Calculated properties

Within HSE06, V2MoAl (No. 131) is found to have a formation energy of -0.2 eV per atom.